Computed values

formula  case  method  remark  out-of-plane internal field E_int in the film (positive if parallel to the polarization) [MV/cm]
ferroelectric o-phase (Pca21) Hf0.5Zr0.5O2 (001) layer between two grounded N-terminated TiN (111) contacts  8 cation layers, ordered alloy, rock-salt TiN strained to match the film, abrupt interfaces, single domain, polarization referenced to cubic fluorite  TASK on r²SCAN+rVV10 geometries  not checked against measurements; an electrode reconstructed  9.2